Calculated properties

AlGaSb2 (R3m) by PET-OMAD-S+D3(BJ) (machine-learned potential) => lowest Γ-point phonon frequency excluding acoustic modes (imaginary reported as negative) 42.53 1/cm
AlAsPSb (Pmm2), external pressure of 1 GPa by PBE => density of states within about 0.2 eV of the Fermi energy 0.285 states/eV per atom, average Fermi velocity 5.645 10⁵ m/s
MoO8V3 (C2/m), (001)-plane biaxial strain: +1.5% by r2SCAN => lattice constant a 9.357 Å, lattice parameter b 5.855 Å, lattice parameter c 4.521 Å, ρ_calc 5.052 g/cm3, mean nearest-neighbour distance 1.937 Å, minimum distance from V to its nearest neighbors 1.929 Å
Al5InP6 (Cm), ε_[010] = -1%, uniaxial by PBE => lattice constant a 20.53 Å, lattice parameter b 3.898 Å, lattice parameter c 6.472 Å, ρ_calc 2.793 g/cm3, mean nearest-neighbour distance 2.389 Å, minimum distance from In to its nearest neighbors 2.515 Å
MgTe3 (P-42_1m) by PBEsol => enthalpy of formation -0.23 eV atom⁻¹
C4NbTa3 (C2/m), C2/m atomic arrangement with 46% mixed pairs by PBE => ρ_calc 12.63 g/cm3, mean nearest-neighbour distance 2.233 Å, lattice constant a 10.98 Å, lattice parameter b 6.336 Å, lattice parameter c 5.486 Å, ∠(a, c) of the conventional cell 109.5 degrees
AlIn2Sb3 (P3m1) by PBE => enthalpy of formation -0.13 eV atom⁻¹
C4Co13Dy4 (Cmmm) by PBE => enthalpy of formation -0.17 eV atom⁻¹